First-principles data

r2SCAN run on ordered Mg0.5Hg0.25Zn0.25O (P4mm, #99) finished: calculated electronic band gap = 0.00 eV
LDA (VWN) run on ZrTi2N3 (P-3m1, #164) finished: calculated electronic band gap = 0.00 eV
PBE run on La3Si2 (P4/mbm), -1.5% biaxial strain in the (110) plane finished: calculated electronic band gap = 0.00 eV
PBE run on ScTaCO (P-6m2, #187) finished: calculated electronic band gap = 0.00 eV
HSE06@PBE run on SnSi5C6 (Cm, #8) finished: calculated electronic band gap = 2.25 eV
LDA run on NaAl2As2 (R-3m, #166), constrained to the NaSn2As2 lattice finished: calculated electronic band gap = 0.00 eV
PBE run on ScAuGe (P63mc, #186), under 10 GPa pressure finished: calculated electronic band gap = 0.00 eV
GLLB-SC run on melilite-type Sr2MgGe2O7, -0.5% [001] uniaxial strain finished: calculated electronic band gap = 7.13 eV
HSE06@PBE run on ordered LiTa0.5Nb0.5N2 (C2/m, #12) finished: calculated electronic band gap = 2.05 eV
HSE06@PBE run on BN (boron nitride) (P63/mmc, #194), (0001) plane strained biaxially by +1% finished: calculated electronic band gap = 4.80 eV; vs lab value: unstrained BN (hexagonal, P63/mmc): band gap = 6.0 eV
HSE06@PBE run on In3Ga2AlN6 (Cm), at 4 GPa finished: calculated electronic band gap = 1.67 eV
HSE06@PBE run on InGa2AlO6 (R3) finished: calculated electronic band gap = 4.37 eV
HSE06@PBE run on SiP (silicon phosphide), atomically thin sheet finished: calculated electronic band gap = 2.58 eV
PBEsol run on BaMnCu2 (P4/mmm, #123) finished: calculated electronic band gap = 0.00 eV
PBEsol run on Cs2TiF6 (caesium hexafluorotitanate) (P-3m1, #164), (0001) plane strained biaxially by +0.75% finished: calculated electronic band gap = 5.06 eV
PBE run on ordered CdS0.125Se0.875 (Pm, #6) finished: calculated electronic band gap = 0.82 eV
PBE run on SnCdZn2O4 (P1, #1) finished: calculated electronic band gap = 0.45 eV
GW (G0W0 from LDA) run on ScInAlN3 (P3m1, #156) finished: calculated electronic band gap = 2.88 eV
HSE06@PBE run on GeSb2S2Te2, atomically thin sheet finished: calculated electronic band gap = 1.32 eV
LDA run on CdIn2HfO4 (P-3m1, #164) finished: calculated electronic band gap = 0.00 eV
BLYP run on YLuZr2O7 (Imma), on the lattice of LaLuZr2O7 finished: calculated electronic band gap = 2.80 eV
GLLB-SC run on W2S3Se (P-3m1) finished: calculated electronic band gap = 1.09 eV
PBEsol run on Zn4S3O (P3m1, #156), (0001) plane strained biaxially by -1% finished: calculated electronic band gap = 0.63 eV
r2SCAN+D3(BJ) run on ZrF4 (zirconium fluoride) (P2/c, #13) finished: calculated electronic band gap = 6.22 eV
revPBE run on WPdSi (I4mm, #107), constrained to the WGeSi lattice finished: calculated electronic band gap = 0.00 eV
r2SCAN run on Ti2InN MAX phase, -1.5% [11-20] uniaxial strain finished: calculated electronic band gap = 0.00 eV; vs lab value: unstrained Ti2InN (Cr2AlC type, P63/mmc): band gap = 0 eV (a metal, no gap)
HSE06 run on rutile ferrous fluoride finished: calculated electronic band gap = 3.76 eV
GW (G0W0 from PBE) run on In2AlN3 (P-3m1) finished: calculated electronic band gap = 1.57 eV
HSE06@PBE run on Li3NbS4 (P-43m, #215), (001) plane strained biaxially by +0.75% finished: calculated electronic band gap = 4.07 eV
PBE run on Ge3Si (P-4m2) finished: calculated electronic band gap = 0.17 eV
PBE run on InAgO (C2/m) finished: calculated electronic band gap = 0.00 eV
vdW-DF-cx run on SnZnS2 (P-6m2, #187) finished: calculated electronic band gap = 0.69 eV